DFT results

compound, space group, functional, field gradient Vzz (Ba) [×10²¹ V/m²], field gradient's asymmetry (Ba), quadrupole coupling size (Ba) [MHz], highest NQR line (Ba) [MHz]
BaBe2(BO3)F3, P63, r2SCAN meta-GGA, 20.6, 0.16, 117, 58.9